First-principles data

Calculations on CH3C(O)CHC(CH2)O adsorbed on Co(0001) with rev-vdW-DF2 yield a shortest bond from adsorbate C to surface Co of 1.98 Å, a shortest bond from adsorbate O to surface Co of 1.98 Å, a longest C-C bond length within the adsorbate of 1.50 Å and a C-O bond length within the adsorbate of 1.35 Å.
With rev-vdW-DF2, we obtain for CH2 adsorbed on the Al/Co-terminated CoAl(110) surface a shortest bond from adsorbate C to surface Co of 1.85 Å, a shortest bond from adsorbate C to surface Al of 2.40 Å, a shortest bond from adsorbate H to surface Co of 1.61 Å and a longest C-H bond length within the adsorbate of 1.23 Å.
Calculations on CH3CH(CH3)NCH on the Si-terminated (111) surface of CoSi2 with rev-vdW-DF2 yield a shortest bond from adsorbate C to surface Co of 1.91 Å, a shortest bond from adsorbate N to surface Si of 1.83 Å, a longest C-N bond length within the adsorbate of 1.48 Å and a longest C-C bond length within the adsorbate of 1.53 Å.
With rev-vdW-DF2, we obtain for Co(acac)3 adsorbed on Co/Si-terminated CoSi(100) (acac: acetylacetonate) a shortest bond from adsorbate C to surface Co of 2.06 Å, a shortest bond from adsorbate O to surface Si of 1.79 Å, a shortest bond from adsorbate O to surface Co of 2.03 Å, a longest C-C bond length within the adsorbate of 1.51 Å, a longest Co-O bond length within the adsorbate of 1.94 Å and a longest C-O bond length within the adsorbate of 1.44 Å.